Simulation summary

Calculations on a Ge_{N} center in beta-Si3N4 (space group P63/m, no. 176) (charge -2, spin 1/2, on the N site with 3 Si at a mean 1.74 Å, about Cs symmetry, nucleus: N with 3 Si at 1.67 to 1.83 Å, 1.83 Å from the atom with the most spin, mean of 2 alike) with r2SCAN on HSE06 geometries (remark: this charge is never the stable one; in a test radical the isotropic part was over 25% off the all-electron value) yield an a_iso(¹⁴N) of 69.2 MHz and a ¹⁴N anisotropic hyperfine constant b (A∥ = a + 2b) of 3.82 MHz.